DFT results

compound	space group	case	functional	remark	result
CaO$_4$Rh$_3$	Pm$\bar{3}$n, #223	neutral V$_\text{O}$ defect, supercell of 32 atoms	DFT-LDA	doubtful: the average over energy may be far from the value at the Fermi level itself, and can even change the other way	N(E) within ~0.4 eV of E$_F$ 0.898 states/eV per atom
Fe3Ir	R-3m	-	r²SCAN	-	N(E) within ~0.4 eV of E$_F$ 0.473 states/eV per atom; spin polarization ratio near the Fermi energy -24.31 %; largest local spin magnetic moment μ$_{spin}$ 3.006 μB
Ru$_{17}$Zr	C2/m, #12	short dopant–dopant distance	GGA-PBEsol	-	N(E) within ~0.4 eV of E$_F$ 0.866 states/eV per atom
Hf$_{12}$In$_3$Mg	P4/mmm, #123	Zr$_\text{Hf}$ defect (site 4 of 5), 8.33% Zr-doped	r²SCAN	-	N(E) within ~0.4 eV of E$_F$ 0.816 states/eV per atom
Al$_2$CaPt	R3m, #160	Hf$_\text{Ca}$ defect, 1/8 substitution	r2SCAN+D3(BJ)	-	N(E) within ~0.4 eV of E$_F$ 0.388 states/eV per atom
IrSn$_2$	Fm$\bar{3}$m, #225	In$_\text{Ir}$ defect, 1/8 substitution	GGA-PBEsol	-	N(E) within ~0.4 eV of E$_F$ 0.346 states/eV per atom
Pd$_{12}$W	Im$\bar{3}$, #204	-	r2SCAN+SOC	-	N(E) within ~0.4 eV of E$_F$ 1.053 states/eV per atom
MoPd$_2$Pt$_{12}$V	I4/mmm, #139	-	GGA-PBEsol	-	N(E) within ~0.4 eV of E$_F$ 1.061 states/eV per atom; Voigt–Reuss–Hill shear modulus 104.8 GPa; polycrystalline Young's modulus (Hill) 279.3 GPa; highest Γ-point phonon frequency of the simulation cell 206.7 cm-1; mixing energy relative to VPt$_6$Pd and MoPt$_6$Pd in the P4/mmm structure -0.717 meV atom⁻¹; Voigt-Reuss-Hill Poisson ratio ν$_{VRH}$ 0.333
C$_2$Hf$_4$InZn	P$\bar{6}$m2, #187	-	BEEF-vdW	-	N(E) within ~0.4 eV of E$_F$ 0.492 states/eV per atom
AuGeZn	F$\bar{4}$3m, #216	-	HSE	-	N(E) within ~0.4 eV of E$_F$ 0.242 states/eV per atom
SbSc$_4$Te$_3$	Cmmm, #65	Sn$_\text{Sb}$ defect, 1/4 substitution	BEEF-vdW	-	N(E) within ~0.4 eV of E$_F$ 0.706 states/eV per atom
PdPt$_2$Ta	Pmmn, #59	W$_\text{Ta}$ defect, 1/8 substitution	HSE	-	N(E) within ~0.4 eV of E$_F$ 0.340 states/eV per atom
As$_2$CaTa	R$\bar{3}$m, #166	Ba$_\text{Ca}$ defect, 1/7 substitution	HSE12s	-	N(E) within ~0.4 eV of E$_F$ 0.348 states/eV per atom
Pb$_3$Si$_2$Zn	Pn$\bar{3}$m, #224	-	TM	doubtful	N(E) within ~0.4 eV of E$_F$ 0.506 states/eV per atom
Au2CuAlTe4	I-42m	-	SCAN+rVV10	-	N(E) within ~0.4 eV of E$_F$ 0.475 states/eV per atom
CrNi$_3$S$_4$	P$\bar{4}$3m, #215	-	GGA-PBEsol	-	N(E) within ~0.4 eV of E$_F$ 0.793 states/eV per atom; spin polarization ratio near the Fermi energy -4.66 %; largest local spin magnetic moment μ$_{spin}$ 0.118 μB
Ag$_4$Cu	P4/mmm, #123	Mg$_\text{Ag}$ defect (site 5 of 5), 12.5% Mg-doped	HISS	doubtful: it relaxed to a cell whose proportions differ from the given one's by over 8%	N(E) within ~0.4 eV of E$_F$ 0.239 states/eV per atom
AlB2-type B$_2$Zr	P6/mmm, #191	Ga$_\text{Zr}$ defect, 1/8 substitution	r²SCAN	-	N(E) within ~0.4 eV of E$_F$ 0.099 states/eV per atom
Zr3C2S	P63/mmc	-	HSE	-	N(E) within ~0.4 eV of E$_F$ 0.176 states/eV per atom
γ′-AlNi$_3$	Pm$\bar{3}$m, #221	Cu$_\text{Al}$ defect, 1/8 substitution	DFT-LDA	-	N(E) within ~0.4 eV of E$_F$ 1.149 states/eV per atom; spin polarization ratio near the Fermi energy -18.49 %; total magnetization of the cell 5.138 μB; largest local spin magnetic moment μ$_{spin}$ 0.235 μB
Ba$_2$Ge$_3$Mg$_6$	P31m, #157	Sn$_\text{Ge}$ defect, 1/9 substitution	r²SCAN	-	N(E) within ~0.4 eV of E$_F$ 0.354 states/eV per atom
Au$_8$CaPd$_4$	C2/m, #12	-	HSEsol	-	N(E) within ~0.4 eV of E$_F$ 0.258 states/eV per atom
SbTeY$_2$	R$\bar{3}$m, #166	neutral V$_\text{Sb}$ defect, supercell of 28 atoms	MS-B86bl	-	N(E) within ~0.4 eV of E$_F$ 0.453 states/eV per atom
C54 TiSi2	Fddd	Be substituting for Si, 1 in 24	r²SCAN	-	N(E) within ~0.4 eV of E$_F$ 0.388 states/eV per atom